DFT results

## TaZrSrBaO6 (F-43m, cubic)
r²SCAN results
remark: doubtful: the cell and its end members may not have kept one structure
Ba2ZrTaO6–Sr2ZrTaO6 mixing energy (Fm-3m endmembers as reference): 3.520 meV/atom